According to HSE06, Bi_{Si}–V_{Si} in c-Si (charge +1, spin 1, about Cs symmetry, nucleus: Si with 3 Si at 2.34 to 2.35 Å, with the most spin, mean of 2 alike) (remark: the ground state is unsure; the isotropic part lacks core polarization) has a ²⁹Si HFC Axx (principal value of smallest magnitude) of -99.9 MHz, a ²⁹Si A-tensor principal component of second-largest magnitude of -100 MHz and a largest-magnitude principal component of A(²⁹Si) of -173 MHz.